[a mean-field microkinetic model on r²SCAN+rVV10//rev-vdW-DF2 (worse than guessing on published processes)] Rh-on-Rh(111) thermal ALD (Rh(EtCp)(chd) → CH₃CH₂I → H₂), doses: 10 Pa for 2 s then 100 Pa for 10 s then 100 Pa for 10 s, with 5 s purges, chd: 1,3-cyclohexadiene (remark: this model missed its lab check; the model has no sink for the precursor's carbon, so any that stays limits growth; the slab's lower magnetic state isn't used; self-limited growth): net Rh GPC at 300 °C = 2.7 atoms/nm², net Rh GPC at 400 °C = 2.1 atoms/nm²
[a mean-field microkinetic model on optB88-vdW//rev-vdW-DF2 (worse than guessing on published processes)] thermal ALD of RhSi on Si-terminated MnP-type RhSi(011) (axes b < a < c) from RhCp(CO)2, then SiCl4, then H2, doses: 10 Pa for 2 s then 100 Pa for 10 s then 100 Pa for 10 s, with 5 s purges (remark: this model missed its lab check; the model has no sink for the precursor's carbon, so any that stays limits growth; no growth of RhSi, with solid C favoured; that may be false, as this functional puts deposition too far uphill; not yet steady): net Rh GPC at 100 °C = 0.00 atoms/nm², net Si GPC at 100 °C = 0.00 atoms/nm²